## Ni2Cu3Al2 in No. 12
AM05 results
calculated energy band gap: 0.0 eV

## LiLa2CuO2S2 in P-4m2, -1.6% biaxial strain in the (100) plane
r2SCAN meta-GGA results
energy difference ΔE with respect to the unstrained lattice: 4.630 meV atom⁻¹
avg. in-plane stress (+ = tension): -2.773 GPa

## Y3Ru2In in No. 123, +2% biaxial strain in the (110) plane, other dimensions held
HSE06 hybrid DFT results
lowest zone-center optical phonon frequency (negative if imaginary): 62.46 cm-1

## Ti2Nb3N5 in P-6m2
PET-OMat-S (machine-learned potential) results
lowest zone-center optical phonon frequency (negative if imaginary): 106.0 cm-1

## Ba2Ag2S2Se in No. 12
r2SCAN meta-GGA results
electron effective mass m*: 0.31 m0

## ordered Zn0.2Cd0.8S0.6Te0.4 in No. 1
PBEsol+D3(BJ) results
calculated energy band gap: 0.7 eV

## Pt3S4TeSe in Cm
optB88-vdW results
remark: doubtful: it includes the strain energy of another functional's geometry
ΔE_mix vs. C2/m Pt3S4Te2 and C2/m Pt3S4Se2: 1.868 meV atom⁻¹

## monocalcium aluminate (CaAl2O4) in No. 11, +0.8% biaxial strain in the (001) plane
DFT (PBEsol) results
calculated energy band gap: 5.1 eV